First-principles data

Calculations on vanadium on Hf's site in free-standing monolayer 1T-HfS2 with HSE06 (remark: such values missed their lab check) yield a (-/0) charge transition level above the VBM of 0.69 eV, a (-/0) charge transition level below the CBM of 1.49 eV, a defect level ε(0/-1) with respect to the vacuum level of -6.36 eV, a (2-/-) charge transition level above the VBM of 2.22 eV, a (2-/-) charge transition level below the CBM of -0.04 eV and a defect level ε(-1/-2) with respect to the vacuum level of -4.83 eV.
Calculations on the reaction O-Ta(NMe2)4* + H2O → O-Ta(NMe2)3(OH)* + HNMe2 (co-reactant's ligand exchange; following O-H* + Ta(NMe2)5 → O-Ta(NMe2)4* + HNMe2; the grafted Ta is bonded to two O of the surface) on amorphous InGaZnO$_4$ surface with an OH density of 6.9 nm⁻² (1.16 nm² surface cell) with r2SCAN+rVV10 (remark: not checked against measurements; one patch of a glass that a learned potential made) yield an adsorption energy before reaction (negative if bound) of -0.91 eV, a reaction energy after desorption of the gaseous product, relative to the separated reactants of -0.68 eV, a product-complex energy relative to the separated reactants (products adsorbed, not yet desorbed) of -0.93 eV and an energy needed to release the adsorbed product into the gas phase of 0.25 eV.
Calculations on tetrakis(dimethylamido)hafnium adsorbed on a full inhibitor layer of benzaldehyde (bound by benzaldehyde → C7H5O* + ½ H2; 2.0 per nm²) on clean W(110) (1.48 nm² surface unit cell, gas-phase pressure of 10 Pa) with transition-state theory on rev-vdW-DF2//r2SCAN+rVV10 (remark: not checked against measurements; with estimated vibrations) yield a log10(θ) at adsorption-desorption equilibrium for the intact molecule, 250 °C, reactions ignored of -12.3.
With r2SCAN+rVV10, we obtain for tetragonal (P42/nmc) ZrO2 with Ba on 6.25% of the cation sites and compensating vacancies on 3.12% of the O sites (clamped to the polar phase's (111) plane at -2% biaxial strain, in its own lowest orientation, one quasi-random Zr30Ba2O62 cell) (remark: the tetragonal cell is distorted, and is tetragonal only on average) a mean Z* of Ba of 2.78 e, a mean Z* of Zr of 5.40 e and a mean Z* of O of -2.70 e.
With HSE06, we obtain for a substitutional Tl dopant in diamond cubic Si (charge 0, spin 1/2, about C3v symmetry, nucleus: Si with 4 Si at 2.35 to 2.36 Å, 3.71 Å from the atom with the most spin, mean of 3 alike) (remark: probably depends on the cell's size; the isotropic part lacks core polarization) a weakest principal silicon-29 hyperfine coupling of -4.24 MHz, a ²⁹Si A-tensor principal component of second-largest magnitude of -4.62 MHz and a largest-magnitude principal value of the ²⁹Si hyperfine tensor of -19.0 MHz.
With harmonic transition-state theory on optB88-vdW//rev-vdW-DF2, we obtain for Al(CH$_2$CHCH$_2$)I$_2$* dissociation to Al(CH$_2$CHCH$_2$)I* + I* on the NiAl(110) surface exposing both Al and Ni (remark: the same calculation in rev-vdW-DF2 missed its lab check on barriers) a lg(k$_{rev}$/s⁻¹) at 300 °C, site-normalised, unit coverages of 10.9 and a common logarithm of the reaction probability per molecule striking the surface from the gas at 300 °C of 0.0.
With ωB97M-V//ωB97X-D3(BJ), we obtain for the gas-phase dissociation TaCl4(OPh)⁻ → TaCl4⁻ + OPh (remark: not checked against measurements; a ground state's spin is unsure) an E$_{diss}$ at 0 K of 3.65 eV.
With rev-vdW-DF2//r2SCAN+rVV10, we obtain for a neutral Al atom on Si's site in unpassivated, adsorbate-free Si(001) surface, 2×1 (2.36 nm² surface cell) (remark: r2SCAN+rVV10 missed its lab check; includes a rearrangement of the surface; may include the trapping of the dopant's carrier) a segregation energy from layer 9 to layer 3 (beneath a dimer row), negative if favorable of -0.68 eV and a fourth-layer segregation energy under a dimer row, referenced to the ninth layer, negative if favourable of -0.26 eV.